Calculated properties

Calculations on CaH4P2O8 (monobasic calcium phosphate) (P-1, No. 2) with r²SCAN + spin-orbit coupling yield a valence spin splitting of 0.00 meV, a valence spin splitting coefficient α of 0.00 eV Å, a conduction spin splitting of 0.00 meV and a conduction spin splitting coefficient α of 0.00 eV Å. With r²SCAN + spin-orbit coupling, we obtain for K3ZrS3 (C2/m, No. 12) a valence spin splitting of 0.00 meV, a valence spin splitting coefficient α of 0.00 eV Å, a conduction spin splitting of 0.00 meV and a conduction spin splitting coefficient α of 0.00 eV Å.